Calculated properties

MgScGa in P31m / MS0 / density of states within about 0.4 eV of the Fermi level: 0.391 states/eV per atom
(10-10) AsRhSc surface in P-62m, no. 189, slab thickness = 17.0 Å / r²SCAN+SOC / density of states within about 0.2 eV of the Fermi level: 0.648 states/eV per atom
ClNZr, two-dimensional (2D) nanosheet / hybrid DFT (HSE06) / electron affinity: 4.29 eV
Ba2N3V in Cmcm, no. 63, S_N (6-fold site), substituted fraction x = 1/18 / DFT (r2SCAN) / lattice constant a: 11.91 Å / lattice constant b: 6.600 Å / lattice constant c: 6.027 Å / mean distance from the doped site to its 2 nearest neighbours: 2.240 Å / change in volume per atom: 3.523 %
MnFe5Pd3Ni3 in Cm / DFT (r2SCAN) / density of states within about 0.4 eV of the Fermi level: 0.628 states/eV per atom / spin polarisation near the Fermi level: -58.89 % / largest spin moment on one atom: 3.898 μB
(1 0 0) ClSbSr4Te2 surface in I4/mmm, no. 139, slab thickness = 9.8 Å / hybrid DFT (HSE06) / electron affinity: 2.12 eV
MgO5TiZr in C2/m, no. 12 / HSEsol / calculated band gap: 4.59 eV
GaRhY in Pnma, no. 62, Va_Ga^0, 24-atom cell, μ_i = μ_i(pure element) / SG4 (remark: doubtful: it includes the strain energy of another functional's geometry) / formation energy: 2.67 eV
Ga5IrSc3 in P31m, no. 157, Va_Ga^0 (9-fold site), 27-atom host supercell / hybrid DFT (HSE06) / density of states within about 0.4 eV of the Fermi level: 0.292 states/eV per atom
(11-20) Ba2MgSn6 surface in P-3m1, no. 164, slab thickness = 13.9 Å / DFT (r2SCAN) / surface energy: 0.52 J/m2
TiPd2 in I4/mmm / DFT (r2SCAN) / density of states within about 0.4 eV of the Fermi level: 0.597 states/eV per atom
Ba2Al3 in P-1, neutral Al vacancy (site 1 of 2), 30-atom cell / hybrid DFT (HSE06) / density of states within about 0.4 eV of the Fermi level: 0.492 states/eV per atom
CrPt6V in P4/mmm, no. 123 / PBEsol+DMFT / largest lasting moment of a d shell in the paramagnet: 3.756 μB / largest instantaneous moment of a d shell: 3.942 μB
B2Fe5Si in Fmmm, no. 69 / DFT (r2SCAN) / density of states within about 0.4 eV of the Fermi level: 0.558 states/eV per atom / spin polarisation near the Fermi level: -39.76 % / largest spin moment on one atom: 2.467 μB
Co5Pd in P4/mmm, no. 123, Cu_Co (site 3 of 3), 20% Cu-doped / DFT (r2SCAN) / density of states within about 0.4 eV of the Fermi level: 0.753 states/eV per atom / spin polarisation near the Fermi level: -63.21 % / net spin moment of the cell: 7.54 μB / largest spin moment on one atom: 1.931 μB
AlCu2GaO4 in Imm2, no. 44, Pb_Cu (site 2 of 3), substituted fraction x = 1/8 / hybrid DFT (HSE06) / calculated gap between filled and empty levels: 0.000 eV
Se4Ta2Te2W in P3m1, no. 156, I_Se (site 2 of 4), substituted fraction x = 1/16 / hybrid DFT (HSE06) (remark: doubtful: it includes the strain energy of another functional's geometry) / substitution energy: 0.03 eV
(11-20) BaRh2Zn surface in R3m, no. 160, slab thickness = 10.9 Å / PET-OMat-S (machine-learned potential) / surface energy: 1.00 J/m2
(1 1 0) AlMgNbRu surface in F-43m, no. 216, slab thickness = 13.3 Å / r²SCAN+rVV10 / calculated band gap: 0.00 eV
Fr2Ni3S4 in Fmmm, (110) surface, 7.6 Å film / hybrid DFT (HSE06) / electron affinity: 3.01 eV
Cu2Pt7 in P-31m, no. 162 / DFT (PBEsol) / volume: 14.3 Å³/atom
AlTi5Zn2 in I4/mmm, no. 139 / BEEF-vdW / density of states within about 0.4 eV of the Fermi level: 1.060 states/eV per atom
BiTeSe4 in P2/m, sheet, 1 layer / r²SCAN+D3(BJ) / formation energy: 0.01 eV/atom
(1 1 0) Cr2FeSe4 surface in C2/m, no. 12, slab thickness = 10.2 Å / DFT-LDA / work function: 5.01 eV
(1 1 0) Heusler AlPd2Ti surface in Fm-3m, no. 225, slab thickness = 15.3 Å / HISS / density of states within about 0.2 eV of the Fermi level: 0.456 states/eV per atom
RhTeCl in C2/m, sheet, 3 layers / rVV10 / ionization energy: 5.37 eV
(0 0 1) B2NbNi surface in Pnma, no. 62, slab thickness = 8.1 Å / DFT (r2SCAN) / work function: 4.76 eV
(11-20) BrF2Rb surface in R-3m, no. 166, slab thickness = 6.8 Å / HSE12s / ionization energy: 6.99 eV
CuGd in Pm-3m, no. 221 / DFT (r2SCAN) / net magnetic moment: 3.73 μB/atom
KCdBiCl6 in P312, (11-20) surface, 13.8 Å film / HSE12s / calculated band gap: 4.61 eV
AsBaLi in P-6m2, no. 187, Sr_Ba, substituted fraction x = 1/8 / GW (G₀W₀@HSE06) / calculated widest gap near the Fermi level: 1.452 eV / calculated gap between filled and empty levels: 1.452 eV
(0 1 0) orthorhombic-I HfO2 surface in Pbca, no. 61, slab thickness = 5.0 Å / HISS+SOC / ionization energy: 8.89 eV